{"compound": "molybdenum-doped Zn2SnO4 (P4122) with Mo substituting on 6.25% of Sn sites (7.7×10²⁰ cm⁻³)", "system": "periodically doped with neutral impurities, r2SCAN cell parameters from before doping, excluding SOC", "method": "TASK on r²SCAN geometries", "remark": "not checked against measurements", "calculated mean energy of the second-lowest majority-spin Mo d gap level relative to the VBM [eV]": 2.77, "calculated bottom of the second-lowest majority-spin Mo d level in the gap (above the valence band edge) [eV]": 2.76, "calculated top of the second-lowest majority-spin Mo d level in the gap (above the valence band edge) [eV]": 2.78, "occupation of the second-lowest majority-spin Mo d level in the band gap [%]": 0.0, "share on Mo of the second-lowest majority-spin Mo d level in the gap [%]": 76}